Formula; Case; Method; Remark; Result
amorphous ternary oxide containing indium and gallium in a mole ratio of 1 to 5; "Ga atom (bonded to 4 O; 2.31 Å from the defect) at interstitial H (charge +1; as a hydroxyl; nearest metals Ga at 2.3 Å, In at 2.4 Å, Ga at 2.5 Å, In at 2.7 Å and Ga at 2.8 Å)"; r²SCAN; "such values missed their lab check; a learned potential made the glass"; "⁷¹Ga C_Q 27.0 MHz; asymmetry parameter η of the electric field gradient tensor 0.05"
Si-terminated hexagonal MoSi2(10-11) slab with O in a subsurface interstitial position; O coverage 9.8 atoms/nm² (7 per cell), most weakly bound atom at its most stable subsurface site within 2.15 Å of the surface, the rest staying adsorbed; rev-vdW-DF2; "the layer reconstructs the surface, and other reconstructions may be lower; a whole plane shifted sideways, so it may depend on the slab's size; metastable, as a structure with a displaced host atom lies lower"; "maximum host-atom displacement induced by all O atoms in the cell 2.09 Å; lattice distortion energy of the host per cell, induced by all O atoms together 6.10 eV"
loss of one H atom from adsorbed CH2CH(CH)O to the Ir(100) surface, leaving CHCH(CH)O* and H*; -; rev-vdW-DF2; not checked against measurements; reaction energy at infinite separation of the adsorbed species -0.05 eV
low-cristobalite SiO2(101) (single-silanol coverage: 4.9 nm⁻²); band of the O-H stretch of weakly hydrogen-bonded OH bonded to Si (one mode per cell) at the reacting site before the step O-MoCl4* + H2S → O-MoCl3(SH)* + HCl (earlier: MoCl5 binds at O-H and loses Cl as HCl), cell area 1.6 nm²; rev-vdW-DF2; not checked against measurements; infrared intensity I_⊥ (per cell, field perpendicular to the surface plane) 19 km/mol
wet chemical oxidation of the Ge-Sn bond in GeSn (cluster model GeH2(OH)-SnH3) by aqueous H2O2; multistep oxidation in 1 M etchant with 3 extra explicit solvent waters; PBE0-D3(BJ)/SMD//B3LYP-D4; "this method missed its lab check; the change with temperature is unreliable"; log₁₀(k_TST/s⁻¹) per bond (80 °C, [etchant] = 1 M) -6.2
Y2O3(111) (bixbyite, hydroxylated, bridging OH: 3.1 nm⁻²); "C atom (in C5H7O2; bonded to O and 2 C; one of 2 alike) of reacted acetylacetone (enol) (split into C5H7O2 (on Y) and H (on O)), θ = 0.52 nm⁻²"; PBEsol ΔSCF on r2SCAN+rVV10 geometries; "its lab check passed, but had no case like this; other products may be lower; less sure, as electrons probably drifted into a level that the hole pulls down"; C 1s binding energy (referenced to the vacuum level of the adsorbate-free surface, calibrated to one measured line) 291.11 eV
an extra Ru atom in amorphous Y2O3; charge +2, mean over cells; r2SCAN+rVV10 on r2SCAN geometries; "not checked against measurements; a learned potential made the glass; may be too low, as a lower state was found; a lower path may be missing"; effective migration barrier over 10 Å, measured from the lowest site 3.61 eV
P-substituted zinc blende Al0.67Sc0.33N (2.08% of anion sites); fully relaxed, single Al32Sc16PN47 SQS; DFT-LDA; not checked against measurements; unit-cell dimension a 4.516 Å
NH2- and NH-covered beta-phase Si3N4(10-10) (4.5 and 4.5 per nm², respectively); "C atom (bonded to 3 H and Ga; C-Ga 2.00 Å; one of 2 alike) of intact adsorbed GaMe3, θ = 0.76 nm⁻²"; r2SCAN ΔSCF on r2SCAN+rVV10 geometries; not checked against measurements; "C 1s core-electron binding energy shift (ΔCEBE) from C attached to 3 H and one Ga in gaseous Me3Ga -1.93 eV; initial-state C 1s CLS vs. C bonded to 3 H and Ga in gas-phase GaMe3 -0.79 eV; final-state relaxation contribution to the C 1s BE shift with respect to the C atom bonded to 3 H and Ga in the gas-phase TMG molecule -1.14 eV"
amorphous mixed oxide of indium, gallium and zinc in the atomic proportions 3:2:1; In atom (bonded to 5 O at 2.09 to 2.17 Å), defect-free, melt-quenched sample 7; HSE06 on r2SCAN geometries; "such values missed their lab check, which had only other elements; a learned potential made the glass"; C_Q (e²qQ/h) of ¹¹⁵In 304 MHz
Br_Si defect 0.5 Å beneath the Si/Ti-terminated (131) surface of C54 TiSi2; Br relaxes to an off-site position, axes chosen so that a < b < c; BEEF-vdW on rescaled rev-vdW-DF2 geometries; "the same calculation in rev-vdW-DF2 missed its lab check on pure metals; metastable, as the impurity lies lower away from the site"; "E_sub (Br from HBr(g) − ½H2(g), Si to Si(s)) 0.16 eV; segregation energy relative to the equivalent site 4.6 Å below the surface (negative if this site is favored) -1.99 eV"
gas-phase protolysis Ni(CH2CHCH2)Cp + (CH3)3CNH2 → Ni((CH3)3CNH)Cp + CH3CHCH2; -; ωB97X-D3(BJ); -; "reacting Ni-C bond length in reactant 1 1.94 Å; Mayer bond order of the reacting Ni-C bond in the first reactant 1.96; Hirshfeld atomic charge on nickel in reactant 1 0.10 e; separation between the H and N atoms of the second reactant's reacting bond 1.02 Å; Mayer bond order of the reacting H-N bond in the second reactant 0.99"